{"compound": "Ag2 Ge1 Mg1 Te4", "space_group": "I-42m", "method": "r²SCAN+rVV10", "remark": "without LO-TO splitting", "highest zone-center phonon [cm-1]": 252}
{"compound": "F1 Mo1 O4 P1", "space_group": "C2/m", "method": "r²SCAN+U", "remark": "without LO-TO splitting", "highest zone-center phonon [cm-1]": 1144}
{"compound": "Al5 As3 S3", "space_group": "Pmm2", "method": "DFT-r2SCAN", "remark": "without LO-TO splitting", "highest zone-center phonon [cm-1]": 519}
{"compound": "Cu1 In1 Mg1 Te3", "space_group": "Cm", "method": "r²SCAN+rVV10", "remark": "without LO-TO splitting", "highest zone-center phonon [cm-1]": 265}
{"compound": "Li2 O3 Si1", "space_group": "Cmc21", "method": "DFT-r2SCAN", "remark": "without LO-TO splitting", "highest zone-center phonon [cm-1]": 1036}
{"compound": "Li1 O2 Tl1", "space_group": "I41/amd", "method": "DFT-r2SCAN", "remark": "without LO-TO splitting", "highest zone-center phonon [cm-1]": 455}
{"compound": "inverse weberite MnVF5·2H2O", "method": "r²SCAN+U", "remark": "without LO-TO splitting", "highest zone-center phonon [cm-1]": 3641}
{"compound": "hcp Ag", "space_group": "P63/mmc", "method": "DFT-r2SCAN", "remark": "without LO-TO splitting", "highest zone-center phonon [cm-1]": 163}